Calculated properties

Formula & Case & Theory & ¹³C hyperfine tensor eigenvalue with the smallest absolute value [MHz] & Intermediate-magnitude principal value of the ¹³C hyperfine tensor [MHz] & Largest-magnitude principal value of the ¹³C hyperfine tensor [MHz] & Core-polarization correction to the ¹³C Fermi-contact hyperfine coupling [MHz] \\
\hline
4H-SiC & defect pair of substitutional fluorine on the carbon site and a silicon monovacancy (FC–VSi), 4H polytype, charge +1, spin 1, on the hexagonal site of Si and the quasi-cubic site of C, about Cs symmetry, nucleus: C with 4 Si at 1.88 to 1.90 Å, 2.98 Å from the atom with the most spin, mean of 4 alike & HSE06 & 4.91 & 5.01 & 9.76 & -1.52 \\